DFT results

WRh (Pmma)
functional: r2SCAN+D3(BJ)
atomic volume: 14.5 Å3/atom